{"compound": "wurtzite GaN", "system": "complex formed by substitutional B on the Ga site and substitutional In on the Ga site, charge +1, spin 1/2, about C1 symmetry, nucleus: Ga with 4 N at 1.91 to 1.93 Å, 1.93 Å from the atom with the most spin", "method": "hybrid DFT (HSE06)", "remark": "the isotropic part lacks core polarization", "A_iso(⁶⁹Ga) [MHz]": -97.1, "dipolar hyperfine coupling T(⁶⁹Ga) (A∥ = A_iso + 2T) [MHz]": -0.71}